Yb_Li defect at the (11-20) 180° domain wall in R3c LiNbO3, Y-type domain wall, defect charge +2, position (0.25, 0.25, 0.25) referred to the paraelectric parent's rhombohedral cell, one defect per 82 Å² in the wall plane by LDA on r2SCAN+rVV10 geometries (remark: not checked against measurements; uncorrected for its images' field, which can attract the wall) → binding energy of the defect to the domain wall, positive for attraction 0.014 eV, absolute energy difference between the two domains 0.003 eV